DFT results

| crystal | space group | theory | remark | formation energy referenced to the Pmc21 phases of WO2Cl2 and MoO2Cl2 [meV/atom] |
|---|---|---|---|---|
| MoWO4Cl4 | Pm | PBEsol | doubtful: it includes the strain energy of another functional's geometry | 2.493 |